TiHfCd2O6 [R3, no. 146]; PBEsol+DMFT; computed band gap: 4.36 eV
WTaO5 [C2/c, no. 15]; DFT (LDA); density of states within about 0.4 eV of the Fermi energy: 0.372 states/eV per atom
GaCo4Mn3 [I4/mmm, no. 139]; DFT (r2SCAN); D_calc: 8.500 g cm⁻³; mean nearest-neighbour distance: 2.451 angstrom; lattice parameter a: 5.675 angstrom; unit-cell edge length c: 11.41 angstrom
In9SnBi2 [P4/mmm], +0.5% biaxial strain in the (001) plane; DFT (PBEsol); density of states within about 0.4 eV of the Fermi energy: 0.511 states/eV per atom
černýite (SnCdCu2S4), +0.5% uniaxial strain along [110]; hybrid DFT (HSE06); computed minimum direct band gap: 1.220 eV; energy difference ΔE with respect to the unstrained lattice: 0.116 meV atom⁻¹; longitudinal stress in uniaxial tension (+) or compression (−): 0.383 GPa [observed: unstrained SnCdCu2S4 (tetragonal, I-42m): band gap = 1.38 eV]
NiMnSeS [Pmm2, no. 25], +2% uniaxial strain along [010], other dimensions held; rev-vdW-DF2; density of states within about 0.2 eV of the Fermi energy: 0.620 states/eV per atom; average electron speed at the Fermi level: 2.780 10⁵ m/s; energy difference ΔE with respect to the unstrained lattice: 3.051 meV atom⁻¹; longitudinal stress in uniaxial tension (+) or compression (−): 2.907 GPa
MoNb2Se2Te4 [P3m1, no. 156]; DFT (r2SCAN); density of states within about 0.2 eV of the Fermi energy: 0.709 states/eV per atom
ZnSnPbSe3 [Imm2, no. 44]; r2SCAN-L (remark: doubtful: it includes the strain energy of another functional's geometry); heat of formation: -0.49 eV/atom
Pt4FeMn3 [P4/mmm, no. 123]; PET-OMat-S (machine-learned potential) (remark: not the ground state); Hill-averaged shear modulus G_H: 74.57 GPa; aggregate Young's modulus Y (VRH): 194.4 GPa; elastic stiffness constant C11: 271.6 GPa; elastic stiffness constant C12: 85.92 GPa; elastic stiffness constant C13: 131.9 GPa; elastic stiffness constant C33: 241.7 GPa
ordered LuAs0.5Sb0.5 [R-3m, no. 166]; SevenNet-l3i5 (machine-learned potential); elastic stiffness constant C44: 53.44 GPa; Poisson's ratio (Voigt–Reuss–Hill average): 0.290; polycrystalline longitudinal sound velocity: 3.676 km/s; shear sound speed (polycrystalline): 2.000 km/s; Debye temperature derived from elastic moduli: 224.8 K
Ni2Pt3Ti5Ge5 [C2, no. 5], at 10 GPa; HSE12; computed minimum direct band gap: 1.440 eV
Hg5MgSeTe5 [P3m1, no. 156], -0.75% uniaxial strain along [1-100]; LAK; computed band gap: 0.00 eV